PET-OMat-S (machine-learned potential) predicts that trigonal barium cadmium phosphide (BaCd2P2) (P-3m1) has a mean atomic volume of 26.2 Å³/atom. PBE predicts that delta-MoN (P6_3mc) (-1% equibiaxial strain in (0001)) has a relative change in the (0001) interplanar spacing of 0.587 %. PBEsol predicts that cubic ordered Ge0.5Si0.5O2 (F-43m) has an E_f of -2.20 eV/atom. LDA predicts that cubic scandium cobalt germanide (Sc4Co7Ge6) (Im-3m) (uniaxial strain ε = +0.8% along [111]) has a density of states within about 0.4 eV of the Fermi energy of 0.593 states/eV per atom, a strain energy of 0.742 meV per atom and an applied uniaxial stress (σ > 0 for tension) of 2.205 GPa.